Simulation summary

CuPt-ordered Ga2PAs; PBEsol+D3(BJ) (remark: doubtful: it includes the strain energy of another functional's geometry); heat of formation: -0.31 eV/atom
Ge3Si2C (P3m1); GGA-PBEsol; mean density of states in a window of roughly ±0.4 eV centred on EF: 0.155 states/eV per atom
CuBiSeO (P4/nmm), (100) surface, 4.0 Å thick film; GGA-PBEsol; electron affinity: 3.43 eV
titanium monosilicide (Cmmm), (100) surface, 5.4 Å thick film; GGA-PBEsol (remark: doubtful); mean density of states in a window of roughly ±0.2 eV centred on EF: 0.874 states/eV per atom